Simulation summary

Formula	System	Theory	Hirshfeld charge on the B atom [e]	Hirshfeld charge on each methyl ligand [e]	Hirshfeld charge on the Cl atom [e]	Hirshfeld spin population on the B atom	Hirshfeld spin population on each methyl ligand	Hirshfeld spin population on the Cl atom
gaseous BMe2Cl⁺	doublet, cation of: chlorodimethylborane	ωB97X-D3(BJ)	0.28	0.28	0.17	0.17	0.35	0.12